At the r2SCAN, with faces that a learned potential relaxed and DFT didn't level, NbV₄Ni₄P₄ (I4/m, no. 87) (face: (0 0 1)) shows an E_f (5 nm NP, from slabs relaxed by MLIP, not DFT) of -0.557 eV per atom. At the r2SCAN+rVV10 level, W₂O₄(PO₄) (P2₁2₁2₁, no. 19) shows a ρ of 5.82 g/cm^3, a formation energy ΔE_cp relative to the most competing phases of -3 meV/atom, an E_coh per atom of 6.28 eV per atom and a D(E_F) of 0.22 per eV per atom.